Simulation summary

formula	case	theory	remark	IR intensity per cell from the dynamic dipole normal to the surface [km/mol]
α-cristobalite SiO2(101) with a single-silanol density of 4.9 nm⁻²	band of the torsion of OH bonded to Si (one mode per cell) at the reacting site after the step O-SiMe3* + HfCl4 → O-HfCl3* + SiMe3Cl (earlier: SiMe3(NMe2) binds at O-H and loses NMe2 as HNMe2), 1.6 nm² cell	rev-vdW-DF2	not checked against measurements; the product may have lower forms	2.9